DFT results

With HSE06 on r2SCAN geometries, we obtain for a Ga atom (bonded to 4 O; 3.24 Å from the defect) at interstitial H (charge -1; as a hydroxyl; nearest metals Zn at 2.4 Å, In at 2.6 Å, In at 3.0 Å, Ga at 3.2 Å and Ga at 3.2 Å) in underdense amorphous InGaZnO4 of density 5.24 g/cm³ (remark: such values missed their lab check; a learned potential made the glass; metals trap two of the electrons, and in HSE06 such forms are almost never as stable as charge +1; includes a lasting rearrangement of the glass) a ⁷¹Ga quadrupole coupling constant (C_Q) of 15.4 MHz.